When vacancy-trapped phosphorus in ruthenium metal (space group P6_3/mmc) (vacancies in thermal equilibrium, P2 partial pressure of 1 bar, neglecting compound formation) is calculated with PBEsol on rescaled r2SCAN geometries (remark: not checked against measurements; beyond the dilute limit, so only a formal value), the log10 of the equilibrium concentration of dissolved P in atoms per host atom at 100 °C is 9.8, the log10 of the equilibrium concentration of dissolved P in atoms per host atom at 400 °C is 3.9 and the log10 of the equilibrium concentration of dissolved P in atoms per host atom at 800 °C is 1.3.